{"compound": "orthorhombic CoGe", "space_group": "Pnma", "method": "DFT-r2SCAN", "magnetic moment per atom [Bohr magnetons per atom]": 0.00}
{"compound": "trigonal LaSrRbI6", "space_group": "P312", "method": "r2SCAN+rVV10", "magnetic moment per atom [Bohr magnetons per atom]": 0.00}
{"compound": "AgCs2SbBr6 double perovskite", "method": "HSEsol", "magnetic moment per atom [Bohr magnetons per atom]": 0.00}
{"compound": "alpha-PbO2-type GeO2", "method": "DFT-HSE06", "magnetic moment per atom [Bohr magnetons per atom]": 0.00}
{"compound": "CuRuO2", "space_group": "R-3m", "method": "DFT-r2SCAN", "magnetic moment per atom [Bohr magnetons per atom]": 0.25}
{"compound": "tetragonal RuCr2O6", "space_group": "P42/mnm", "method": "r2SCAN+U", "magnetic moment per atom [Bohr magnetons per atom]": 0.22}
{"compound": "CuCr2Se3Cl", "space_group": "P41", "method": "DFT-r2SCAN", "magnetic moment per atom [Bohr magnetons per atom]": 0.86, "measured": "CuCr2Se3Cl (spinel, Fd-3m): saturation moment per atom = 0.629 μB"}
{"compound": "hexagonal RuTiAs", "space_group": "P-62m", "method": "DFT-r2SCAN", "magnetic moment per atom [Bohr magnetons per atom]": 0.00}
{"compound": "Lu7Ir2Se2", "space_group": "Imm2", "method": "DFT-PBE", "magnetic moment per atom [Bohr magnetons per atom]": 0.00}
{"compound": "trigonal MoCr2O6", "space_group": "P312", "method": "DFT-PBE", "magnetic moment per atom [Bohr magnetons per atom]": 0.00}
{"compound": "trigonal Ta2CaC3", "space_group": "P-3m1", "method": "DFT-r2SCAN", "magnetic moment per atom [Bohr magnetons per atom]": 0.00}
{"compound": "LuBiF6", "space_group": "Cmme", "method": "DFT-r2SCAN", "magnetic moment per atom [Bohr magnetons per atom]": 0.00}
{"compound": "hexagonal CaH2", "method": "r2SCAN+rVV10", "magnetic moment per atom [Bohr magnetons per atom]": 0.00}
{"compound": "orthorhombic CoNaRbO3", "space_group": "Cmcm", "method": "r2SCAN+U", "magnetic moment per atom [Bohr magnetons per atom]": 0.00}
{"compound": "tetragonal LiB3O4F2", "space_group": "P-4", "method": "rev-vdW-DF2", "magnetic moment per atom [Bohr magnetons per atom]": 0.00}
{"compound": "HfTcP", "space_group": "P-62m", "method": "DFT-r2SCAN", "magnetic moment per atom [Bohr magnetons per atom]": 0.00}